First-principles data

Crystal, Symmetry, System, Theory, Remark, Result
monoclinic Ca3Si2P4(10-1), P2_1/c, "Si termination above SiP, from the bulk band edges", HSE06, -, ionization potential (IP) 4.45 eV
LiBaAs, P-6m2, C on As's site, HSE06, -, (3+/2+) CTL above the VBM 0.15 eV; (3+/2+) CTL below the CBM 1.07 eV; (2+/1+) CTL above the VBM 0.34 eV; (2+/1+) CTL below the CBM 0.88 eV; (1+/0) CTL above the VBM 0.46 eV; (1+/0) CTL below the CBM 0.77 eV
monoclinic LiC2O2, C2/m, "C-site vacancy, on the 4i (0.36, 0, 0.33) site", r2SCAN with HSE06 band edges, -, 0–0 transition energy for hole capture starting from charge state -1 2.84 eV; reorganisation energy λ for hole capture by a centre of charge -1 1.74 eV; mean phonon energy of the q → q + 1 hole-capture transition with q = -1 68 meV; lower-bound estimate of the Huang–Rhys parameter S for hole trapping in charge state -1 25.6; classical barrier for nonradiative hole capture in charge state -1 0.18 eV; vertical emission energy for radiative hole capture by the -1 state 1.11 eV
tetragonal BiIn2S4, P4/nnc, "Bi_In–In_Bi double antisite, charge: 0", r2SCAN+rVV10, -, formation energy of a close antisite pair 0.93 eV
beta-TeO3(01-12), -, "a half-occupied layer of O termination above O and Te, from the bulk band edges", r2SCAN, -, conduction band minimum below the vacuum level 8.25 eV
monoclinic C4H4BrN2NaO3, C2/c, "Cl replacing O, 8f (0.15, 0.36, 0.86), at equilibrium with the competing phases the host would decompose into", r2SCAN+rVV10 with HSE06 band edges, -, "E_f(q = +1, EF = E_VBM) 0.81 eV; E_f(q = 0, EF = E_VBM) 2.58 eV; E_f(q = -1, EF = E_VBM) 6.51 eV"
tetragonal Ta9VO25, I-4, "vanadium-on-Ta antisite defect, 8g site at (0.12, 0.68, 1.0)", r2SCAN with HSE06 band edges, -, 0–0 transition energy for hole capture starting from charge state -1 2.62 eV; reorganisation energy λ for hole capture by a centre of charge -1 0.86 eV; mean phonon energy of the q → q + 1 hole-capture transition with q = -1 90 meV; lower-bound estimate of the Huang–Rhys parameter S for hole trapping in charge state -1 9.5; classical barrier for nonradiative hole capture in charge state -1 0.91 eV; vertical emission energy for radiative hole capture by the -1 state 1.76 eV
GaAs, -, "vacancy-assisted diffusion of substitutional Ge on Ga sites, 2- charge state", CCSD(T) embedded in RPA+, "HSE06's gap at that k-point is only 0.36 eV in one structure, and the RPA is unsure at small gaps; The program warned of embedding_orbital_count_uncertain; this method missed its lab check", three-dimensional diffusion barrier 2.33 eV